DFT results

Crystal, Symmetry, System, Method, Workfunction [eV]
SnZnSSe, -, "Br substituting for Se in a sheet, 11.1% Br", GGA-PBEsol, 4.2
Ga₂Co₃Ge₂(100), "Immm, no. 71", slab thickness = 7.8 Å, r²SCAN, 4.8